First-principles data

r²SCAN predicts that selenium on the silicon site at the undissociated 60° dislocation in Si [Fd3̄m] (Burgers vector 1/2⟨110⟩, line along ⟨110⟩, glide plane (111), core structure: glide set, with a 5/7 ring and its core atoms paired along the line, one defect per 15.4 Å of line) has a nearest-neighbour distance of Se in the bulk, charge state +1 of 2.54 Å, a Löwdin charge of Se in the bulk, charge state +1 of 0.04 e and a Hirshfeld moment on the Se atom in the bulk crystal (q = +1) of 0.05 μB.

r²SCAN predicts that substitutional Se on the P site at the In-core 30° Shockley partial in InP [F4̄3m] (Burgers vector 1/6⟨112⟩, line along ⟨110⟩, glide plane (111), core structure: glide set, with its core atoms paired along the line, one defect per 16.7 Å of line) has a nearest-neighbour distance of Se in the bulk, charge state +1 of 2.73 Å and a Löwdin charge of Se in the bulk, charge state +1 of -0.18 e.